DFT results

gaseous NbCl4(NiPr2) by PBE0-D3(BJ) → μ 5.87 D, orbital energy of the HOMO -7.63 eV, calculated HOMO/LUMO gap, ΔEH-L 4.20 eV, zero point energy 526.7 kJ/mol, molar entropy under standard conditions of pressure, 298 K 561 J/(mol K), harmonic frequency of the mode with the highest IR intensity 368 1/cm
gaseous CH2CO by PBE0-D3(BJ) → molecular dipole moment 1.48 D, E(HOMO) -7.14 eV, calculated energy gap between the HOMO and LUMO 6.19 eV, zero-point vibration energy 83.3 kJ/mol, molar entropy in the standard state at 298 K 241 J/(mol K)
gaseous PdI2 by PBE0-D3(BJ) → μ 2.26 D, orbital energy of the HOMO -7.06 eV, calculated HOMO/LUMO gap, ΔEH-L 2.73 eV, zero point energy 3.2 kJ/mol, molar entropy under standard conditions of pressure, 298 K 334 J/(mol K), harmonic frequency of the mode with the highest IR intensity 227 1/cm
gaseous Ir(O)H, name: hydridooxoiridium by ωB97M-V without VV10//ωB97X-D3(BJ) → dipole moment μ 2.84 D